Computed values

According to DFT-HSE06, the (Ga<sub>Si</sub>–Cr<sub>i</sub>) defect complex in c-Si (charge +1, spin 2, about Cs symmetry, nucleus: Si with 4 Si at 2.33 to 2.42 Å and 1 Cr at 2.52 Å, 2.52 Å from the atom with the most spin, mean of 2 alike) (remark: the isotropic part lacks core polarization) has an eigenvalue of A(²⁹Si) closest to zero of 5.94 MHz, an intermediate-magnitude principal value of the ²⁹Si hyperfine tensor of 7.57 MHz and a ²⁹Si A-tensor eigenvalue of greatest magnitude of 9.66 MHz.

According to DFT-HSE06, Mg on Si's site next to Si on C's site in 4H-SiC [P63mc] (4H polytype, charge +3, spin 1/2, on the quasi-cubic site of C and the quasi-cubic site of Si, about Cs symmetry, nucleus: Si with 4 C at 1.82 to 1.97 Å, 1 Mg at 2.39 Å and 3 Si at 2.45 to 2.49 Å, part of the defect, 4.29 Å from the atom with the most spin) (remark: the isotropic part lacks core polarization) has an eigenvalue of A(²⁹Si) closest to zero of 2.98 MHz, an intermediate-magnitude principal value of the ²⁹Si hyperfine tensor of 3.24 MHz and a ²⁹Si A-tensor eigenvalue of greatest magnitude of 3.82 MHz.

At the DFT-HSE06 level, the (B<sub>Si</sub>–Ge<sub>Si</sub>) defect complex in β-Si<sub>3</sub>N<sub>4</sub> (charge 0, spin 1/2, about Cs symmetry, nucleus: Si with 4 N at 1.72 to 1.74 Å, 3.5 Å from the atom with the most spin, mean of 2 alike) (remark: the isotropic part lacks core polarization) shows an eigenvalue of A(²⁹Si) closest to zero of 3.03 MHz, an intermediate-magnitude principal value of the ²⁹Si hyperfine tensor of 4.19 MHz and a ²⁹Si A-tensor eigenvalue of greatest magnitude of 4.30 MHz.